Simulation summary

Crystal  Space group  Case  Method  Remark  Result  measured
Ca2MgO3 (calcium magnesium oxide)  No. 164  point defect Ga_{Mg}, 1 out of 4  PBEsol  doubtful  substitution energy 3.77 eV  -
AlIn2B3P3Sb3  P31m  -  r²SCAN  -  electron effective mass m* 0.27 mₑ  -
WMo3SSe7  No. 6  point defect Fe_{Mo} (site 1 of 3), 1 out of 12  rVV10  -  total magnetization of the cell 2 Bohr magnetons; highest spin magnetic moment among all atomic sites 1.306 Bohr magnetons  -
PrMnGe (praseodymium manganese germanide)  No. 129  (100) surface plane, thickness t = 4.0 Å  r²SCAN  doubtful: the cell isn't fully relaxed  density of states N(E) averaged over approximately EF ± 0.2 eV 1.944 states/eV per atom; spin polarization around the Fermi energy 61.51 %; highest spin magnetic moment among all atomic sites 4.220 Bohr magnetons  -
La6Ge2AsTe3  No. 2  point defect Ge_{i}^{×}, supercell size: 36 atoms  r²SCAN  -  greatest distance moved by any host atom 0.429 Å  -
VB (vanadium monoboride)  No. 62  -  PET-OMat-S (machine-learned potential)  -  formation energy per atom -0.83 eV atom⁻¹  VB (Cmcm): formation enthalpy -138.49 kJ/mol (298 K)
Mg4Ag3  I4/mmm  -  r²SCAN  -  formation energy per atom -0.19 eV atom⁻¹  -
intermetallic Ru2RhPt(110) surface  No. 99  thickness t = 7.6 Å  WC  -  work function Φ 5.08 eV  -